Calculated properties

According to r²SCAN on r²SCAN+rVV10 geometries, a surface Mo atom (bonded to O and 10 Mo, and to O of the adsorbate; 1.1 Å below the adsorbate-free surface's top heavy atom) beside reacted 2,2,6,6-tetramethyl-3,5-heptanedione (enol) (split into C11H19O2 (on Mo) and H (on O)) on p(2×1)-O/Mo(110) (0.5 ML, threefold hollow) (0.55 nm⁻² coverage) (remark: other products may be lower) has a Bader atomic charge q(Mo) in the electronic ground state of 0.51 e and a q_Bader(Mo) with the core hole (hole charge included) of 0.07 e.

According to r²SCAN, the Mo interstitial in hafnium carbide (HfC) (space group Fm-3m) has a net Bader charge of molybdenum of 0.94 e, a local magnetic moment on Mo of 0 μB, a relaxation volume of 27.8 Å³, a d_min(Mo-C) of 1.98 Å and a d_min(Mo-Hf) of 2.47 Å.